| formula | symmetry | theory | cell volume per atom [Å^3/atom] |
|---|---|---|---|
| WMoN₂ | Cc | r2SCAN | 10.2 |